[DFT (r2SCAN)] potassium strontium hexanitrocuprate(II) [Fmmm, #69]: hole effective mass along [001] = 3.9 mₑ, hole mass along the a-axis = 21 mₑ
[DFT (r2SCAN)] Nb2PaRbO8 [P-3m1, #164]: effective hole mass parallel to the ab plane = 6.0 mₑ, hole effective mass along [001] = 2.2 mₑ
[r²SCAN+rVV10] Sr2IBrF2 [P4mm, #99]: effective hole mass parallel to the ab plane = 1.1 mₑ
[DFT (r2SCAN)] Zn3PrAs3 [P63/mmc, #194]: effective hole mass parallel to the ab plane = 0.33 mₑ, hole effective mass along [001] = 0.65 mₑ